First-principles data

Compound  System  Functional  Remark  Layer-resolved density of states at EF for cation layer 1 [per eV per cation]  Layer-resolved density of states at EF for cation layer 2 [per eV per cation]  Layer-resolved density of states at EF for cation layer 3 [per eV per cation]  Layer-resolved density of states at EF for cation layer 4 [per eV per cation]  Layer-resolved density of states at EF for cation layer 5 [per eV per cation]  Layer-resolved density of states at EF for cation layer 6 [per eV per cation]
zero-bias MIM junction of FE Hf0.5Zr0.5O2(001) (Pca2_1) with Rh(111) on both sides  8 cation planes thick, ordered alloy, fcc Rh strained to fit the film, abrupt single-domain model, polarization counted from cubic fluorite, planes counted from the interface that the polarization points away from  r2SCAN+rVV10  not checked against measurements; the electrode is strained by up to 5.4%  0.044  0.0027  0.00020  1.4e-05  3.4e-05  0.00045
a shorted capacitor of tetragonal (P4mm) BaTiO3 (001) between Al(001) electrodes  16 cation planes thick, ending in TiO2 below and BaO above, fcc Al strained to fit the film, abrupt single-domain model, polarized toward the top interface, polarity named as it started, planes counted from the interface that the polarization points away from  r2SCAN+rVV10  not checked against measurements; the film lost most of its polarization as it relaxed; an electrode reconstructed  0.87  0.012  0.61  0.0080  0.61  0.0097
shorted SrRuO3(001)/PbTiO3(001)/SrRuO3(001) MFM stack (tetragonal P4mm ferroelectric, SrO electrode termination)  17 cation planes thick, ending in TiO2, cubic perovskite SrRuO3 strained to fit the film, abrupt single-domain model, with Hf in place of all the outermost cations at its top interface, polarized away from the top interface, planes counted from the interface that the polarization points away from  r2SCAN+rVV10  not checked against measurements  0.0091  0.00088  0.00014  3e-05  5e-06  1.4e-06
zero-bias MIM junction of FE Hf0.5Zr0.5O2(111) (Pca2_1) with Ru(0001) on both sides  6 cation planes thick, ordered alloy, hcp Ru strained to fit the film, abrupt single-domain model, polarization counted from cubic fluorite, with W in place of all the outermost cations and 1 O added for each outermost cation at its top interface, polarized toward the top interface, planes counted from the interface that the polarization points away from  r2SCAN+rVV10  not checked against measurements; the film became distorted at an interface  0.078  0.0046  0.00028  0.00099  0.018  0.56
zero-bias MIM junction of FE ZrO2(001) (Pca2_1) with Mo(110) on both sides  8 cation planes thick, bcc Mo strained to fit the film, abrupt single-domain model, polarization counted from cubic fluorite, planes counted from the interface that the polarization points away from  r2SCAN+rVV10  not checked against measurements  0.090  0.0054  0.00029  2.8e-05  4.5e-05  0.00063
short-circuited Pt(001)/PbTiO3(001)/Pt(001) capacitor with a tetragonal P4mm film  17 cation planes thick, ending in PbO, at -1% biaxial strain, fcc Pt strained to fit the film, abrupt single-domain model, planes counted from the interface that the polarization points away from  r2SCAN+rVV10  not checked against measurements  0.14  0.032  0.0047  0.0010  0.00013  3e-05
zero-bias MIM junction of FE Hf0.5Zr0.5O2(001) (Pca2_1) with Mo(110) on both sides  8 cation planes thick, ordered alloy, bcc Mo strained to fit the film, abrupt single-domain model, polarization counted from cubic fluorite, with 1 O removed for each outermost cation at its top interface, polarized toward the top interface, planes counted from the interface that the polarization points away from  r2SCAN+rVV10  not checked against measurements  0.11  0.0079  0.00048  8.7e-05  0.00055  0.0079